Experimentally, SnO2 (tetragonal, P42/mnm) has a formation enthalpy of -577.63 kJ/mol (298 K). GGA-PBEsol predicts that tetragonal tin oxide (SnO2) (space group No. 87) has an enthalpy of formation of -1.68 eV per atom.